Calculated properties

| formula | space group | case | method | remark | result |
|---|---|---|---|---|---|
| Ba1 Li2 O4 Ti1 | No. 121 | [001] axis strained uniaxially by -0.75% | GLLB-SC | - | computed E_g^dir 7.277 eV |
| Cu2 In1 O4 Y1 | No. 164 | superlattice with a 1 + 1 repeat | GGA-PBEsol | - | atomic volume 14.4 Å³ per atom |
| O2 Sr1 | No. 71 | P = 5 GPa | DD-r²SCANH | - | computed energy gap 6.06 eV |
| Sc5Nb2O12 | C2/m | -1% biaxial strain in the (100) plane | GGA-PBEsol | without LO-TO splitting | highest Γ-point phonon frequency 789 cm-1 |
| N1 Nb2 | No. 58 | - | SevenNet-0 (machine-learned potential) | - | atomic volume 13.7 Å³ per atom |
| Ni1 Ti1 | No. 129 | - | GGA-PBEsol | - | frequency of the lowest Γ-point optical mode (negative values denote imaginary frequencies) 153.7 cm-1 |
| Cr1 Ir1 | No. 51 | - | GGA-PBEsol | - | DOS within ~0.2 eV of E_F 0.861 states/eV per atom; average v_F 3.896 10⁵ m/s |
| SnPtS2Te2 | P2/m | - | HSE12s | - | computed energy gap 0.63 eV |